Calculated properties

crystal; space group; system; functional; result
Y3Ru2Al9; Immm; -; TPSS; near-Fermi-level density of states (DOS, window half-width ≈ 0.4 eV) 0.412 states/eV per atom
Ni8SnAs2; P-1; -; PBEsol; "near-Fermi-level density of states (DOS, window half-width ≈ 0.4 eV) 0.733 states/eV per atom; shear modulus (VRH average) 46.54 GPa; polycrystalline Young's modulus (Hill) 129.0 GPa; VRH Poisson's ratio 0.386; polycrystalline longitudinal sound velocity 5.213 km/s; isotropic aggregate V_S 2.243 km/s"
Ti5TaIr2; P-4m2; neutral Ti-on-Ta antisite, 32-atom cell; HSE06; near-Fermi-level density of states (DOS, window half-width ≈ 0.4 eV) 0.799 states/eV per atom
AuCu; Pm-3m; Pt_{Au} center, 1-in-16 replacement; r²SCAN+SOC; near-Fermi-level density of states (DOS, window half-width ≈ 0.4 eV) 0.287 states/eV per atom
WC-type ZrTe; -; Ca_{Zr} center, 1-in-18 replacement; rMS-RPBEl; near-Fermi-level density of states (DOS, window half-width ≈ 0.4 eV) 0.411 states/eV per atom
TaAu4; C2/m; substitutional vanadium impurity at the Ta site, 1-in-6 replacement; AM05; "near-Fermi-level density of states (DOS, window half-width ≈ 0.4 eV) 0.653 states/eV per atom; near-E_F spin polarization 17.31 %; total magnetic moment per cell 3.193 μ_B; highest spin moment of any atom 2.492 μ_B"
A15 Nb3Ir; -; Mg_{Ir} center, 1-in-8 replacement; r²SCAN+SOC; near-Fermi-level density of states (DOS, window half-width ≈ 0.4 eV) 0.727 states/eV per atom
ZrNbRu2; P4/mmm; Mo_{Zr} center, 1-in-8 replacement; HSE06; near-Fermi-level density of states (DOS, window half-width ≈ 0.4 eV) 0.344 states/eV per atom
Nb3S; C2; Zr_{Nb} center (4-fold site), 1-in-24 replacement; r2SCAN; near-Fermi-level density of states (DOS, window half-width ≈ 0.4 eV) 0.609 states/eV per atom
TaNbCN; P63mc; Vac_{C} (q = 0) center, 32-atom simulation cell; r2SCAN; near-Fermi-level density of states (DOS, window half-width ≈ 0.4 eV) 0.311 states/eV per atom
ScWF6; Fm-3m; H_{i} (q = 0) center, 32-atom simulation cell; mBEEF; near-Fermi-level density of states (DOS, window half-width ≈ 0.4 eV) 0.959 states/eV per atom
IrNiCu2Al4; Cmm2; Cu_{Al} (q = 0) center (site 2 of 3), 32-atom simulation cell; HSE06; near-Fermi-level density of states (DOS, window half-width ≈ 0.4 eV) 0.183 states/eV per atom
GdAgCu4; F-43m; Li substituting for Cu, 1 in 16; r2SCAN; "near-Fermi-level density of states (DOS, window half-width ≈ 0.4 eV) 0.441 states/eV per atom; near-E_F spin polarization -8.71 %; total magnetic moment per cell 29.47 μ_B; highest spin moment of any atom 6.855 μ_B"
TiHfCN; Pmm2; Ti_{Hf} (q = 0) center (next to 2 C and 4 N), 32-atom simulation cell; TM; near-Fermi-level density of states (DOS, window half-width ≈ 0.4 eV) 0.293 states/eV per atom
Pt5AgSi; P4/mmm; -; PBEsol; near-Fermi-level density of states (DOS, window half-width ≈ 0.4 eV) 0.727 states/eV per atom
Ti6Al2N; P-3m1; Ga_{Al} center, 1-in-6 replacement; PBEsol; near-Fermi-level density of states (DOS, window half-width ≈ 0.4 eV) 0.991 states/eV per atom
NbWSi3C5; P3m1; -; r2SCAN; near-Fermi-level density of states (DOS, window half-width ≈ 0.4 eV) 0.281 states/eV per atom
MoSn4S10; C2/m; -; LDA; "near-Fermi-level density of states (DOS, window half-width ≈ 0.4 eV) 0.351 states/eV per atom; near-E_F spin polarization 9.98 %; highest spin moment of any atom 0.660 μ_B"
Ca2SnBiO6; R3; Bi_{Ca} (q = 0) center (site 2 of 2), 30-atom simulation cell; HSE06; near-Fermi-level density of states (DOS, window half-width ≈ 0.4 eV) 0.026 states/eV per atom
CrPd3Au2; P2/m; -; HSE06; "near-Fermi-level density of states (DOS, window half-width ≈ 0.4 eV) 0.307 states/eV per atom; highest spin moment of any atom 3.573 μ_B"
LaMnGe; P4/nmm; neutral Mn vacancy, 24-atom cell; PBEsol; "near-Fermi-level density of states (DOS, window half-width ≈ 0.4 eV) 0.940 states/eV per atom; near-E_F spin polarization -28.02 %; total magnetic moment per cell 12.99 μ_B; highest spin moment of any atom 2.367 μ_B"
D03 Fe3Ge; -; Al_{Ge} center, 1-in-8 replacement; PBEsol; "near-Fermi-level density of states (DOS, window half-width ≈ 0.4 eV) 0.912 states/eV per atom; near-E_F spin polarization -1.04 %; total magnetic moment per cell 41.51 μ_B; highest spin moment of any atom 2.545 μ_B"
Sc4IrCu2In; R-3m; neutral Ir vacancy, 32-atom cell; r²SCAN+D3(BJ); near-Fermi-level density of states (DOS, window half-width ≈ 0.4 eV) 0.658 states/eV per atom
CsCl-type ScZn; -; -; HISS; near-Fermi-level density of states (DOS, window half-width ≈ 0.4 eV) 0.498 states/eV per atom